Computed values

Task: estimate the r²SCAN+U result for the (10-10) face of BaSrFe4O8 in P-31m (top layer Fe2O3, then Fe2O3 and, on the other side, top layer BaSrO2, then Fe2O3).
Answer: surface energy averaged over both terminations 1.19 J/m^2, energy of occupied surface states above the valence band maximum 0.81 eV, onset of empty surface states below the bulk CB edge 0.62 eV and isotropic part of the mean tensile surface stress 0.6 N/m

Task: estimate the r²SCAN result for the (0 0 1) face of Ti4TaC5 in I4/m (top layer Ti4TaC5, then Ti4TaC5).
Answer: average surface stress (fxx + fyy)/2 (positive in tension) 3.6 N/m

Q: What does r²SCAN+rVV10 with HSE06 band edges give for a F substitutional on Te (FTe) in CdInSbTe in R3m?
A: The (+/-) CTL above the VBM is 0.63 eV and the (+/-) CTL below the CBM is 0.18 eV.

Q: What does HSE give for the H interstitial (H(i)) in titanite-type CaAlSiO4F?
A: The (+/-) CTL above the VBM is 4.71 eV and the (+/-) CTL below the CBM is 2.55 eV.

Q: What does r²SCAN give for the (0001) face of Mo2C in P-31m (top layer a half-occupied layer of C, then 3 Mo)?
A: The outward relaxation of surface C atoms relative to the slab center is -0.22 Å.

Task: estimate the r²SCAN with HSE06 band edges result for a C substitutional on O (CO) in Ag3NSeO3 in R3c.
Answer: number of singly occupied orbitals in the +2 charge state 0.00, number of singly occupied orbitals in the +1 charge state 1 and number of singly occupied orbitals in the 0 charge state 0.00

Q: What does r²SCAN+rVV10 give for the (1 0 0) face of C8HN4O2Rb in P2_1/c (top layer a half-occupied layer of OH, then a half-occupied layer of RbCN2, a half-occupied layer of CN, a half-occupied layer of C, a half-occupied layer of CO, a half-occupied layer of CN, a half-occupied layer of C, a half-occupied layer of C, a half-occupied layer of CN, a half-occupied layer of CO, a half-occupied layer of C, a half-occupied layer of CN, a half-occupied layer of RbCN2, a half-occupied layer of OH and OH)?
A: The surface energy per unit area is 0.2 J/m^2.

Task: estimate the r²SCAN result for a disordered solid solution of YDyO3 in Ia-3.
Answer: average Y–O bond length 2.28 Å and average Dy–O bond length 2.28 Å

Task: estimate the r²SCAN+rVV10 with HSE06 band edges result for Cd vacancy in MgCdTe2 in P-4m2 (remark: further charges may be stable).
Answer: number of singly occupied orbitals in the +2 charge state 0.00, number of singly occupied orbitals in the -1 charge state 1 and number of singly occupied orbitals in the -2 charge state 0.00

Task: estimate the r²SCAN with HSE06 band edges result for a Hf-site vacancy (VHf) in CaHfTi2O7 in P-1 (Wyckoff 2i, x = 0.25, y = 1.0, z = 0.48, growth conditions giving the defect its lowest formation energy).
Answer: defect formation energy of the -4 charge state for EF at the valence band edge 13.41 eV

Task: estimate the r²SCAN+rVV10 result for the (0 0 1) face of La3Ge3Cl2 in C2/m (top layer Ge, then Cl).
Answer: outward relaxation of surface Ge atoms relative to the slab center -0.10 Å

Q: What does r²SCAN with HSE06 band edges give for the O self-interstitial (O(i)) in KNb3O8 in Cmcm (remark: further charges may be stable)?
A: The luminescence band width at 300 K for capture of an electron by the defect with charge +1 is 0.82 eV.